Calculated properties

| crystal | space group | case | method | remark | result |
|---|---|---|---|---|---|
| Mg<sub>2</sub>PbS<sub>3</sub> (magnesium lead sulfide) | P-3m1 | - | PET-MAD-S 1.6 (machine-learned potential) | - | volume 20.5 Å³ per atom |
| body-centered cubic Ta | - | (111) in-plane biaxial strain of -1.5%, no out-of-plane cell relaxation | HSE06 hybrid DFT | - | density of states within about 0.2 eV of the Fermi level 1.048 states/eV per atom; mean Fermi velocity 7.280 10⁵ m/s; energy relative to the unstrained cell 11.60 meV/atom; mean in-plane stress, positive in tension -7.288 GPa |
| Ti<sub>3</sub>NiRh<sub>2</sub> intermetallic | P4/mmm | - | DFT (PBEsol) | - | elastic constant C33 241.2 GPa; elastic constant C44 58.62 GPa; Poisson's ratio (Hill average) 0.389; longitudinal speed of sound in a polycrystal 5.694 km/s; transverse speed of sound in a polycrystal 2.428 km/s; elastic Debye temperature 339.1 K |
| Sc<sub>2</sub>Ag<sub>2</sub>SSe<sub>3</sub> | C2 | - | MS2 | doubtful: it includes the strain energy of another functional's geometry | energy of formation -1.02 eV per atom |
| InLi<sub>2</sub>RbBr<sub>4</sub>Cl<sub>2</sub> | P-1 | - | r2SCAN meta-GGA | doubtful | hole mass (harmonic mean over directions) 1.980 m_e |
| MgPtPd<sub>2</sub> intermetallic | P4/mmm | (001) in-plane biaxial strain of +2%, no out-of-plane cell relaxation | DFT (PBEsol) | - | density of states within about 0.2 eV of the Fermi level 1.020 states/eV per atom; mean Fermi velocity 3.581 10⁵ m/s; energy relative to the unstrained cell 12.25 meV/atom; mean in-plane stress, positive in tension 6.195 GPa |
| SnGe6S3Te4 | Cm | - | PET-MAD-S 1.6 (machine-learned potential) | doubtful: it relaxed to a cell whose proportions differ from the given one's by over 8% | lowest optical phonon at the zone centre (negative if imaginary) 29.87 cm⁻¹ |
| ZnMgSeS | P1 | (001) plane strained biaxially by +2.4% | B3LYP | - | theoretical band gap 3.19 eV |
| MoPtNi<sub>2</sub> intermetallic | I-4m2 | - | DFT (PBEsol) | without LO-TO splitting | top optical phonon 252 cm⁻¹ |
| Ti<sub>3</sub>Ni intermetallic | P4/mmm | - | DFT (PBEsol) | - | energy of formation -0.21 eV per atom |
| PbCd<sub>2</sub>ZnSe<sub>4</sub> (lead cadmium zinc selenide) | Pm | (001) plane strained biaxially by -2.4% | DFT (PBEsol) | without LO-TO splitting | top optical phonon 216 cm⁻¹ |
| KAsF<sub>4</sub> | C2 | (001) plane strained biaxially by +0.75% | HSE06 hybrid DFT | - | theoretical smallest direct gap 6.442 eV |